formula	case	method	calculated HOMO-LUMO gap [eV]
CsCl-type IrGa	neutral antisite Ga on the Ir sublattice (Ga_Ir), 32-atom cell	PBEsol	0.000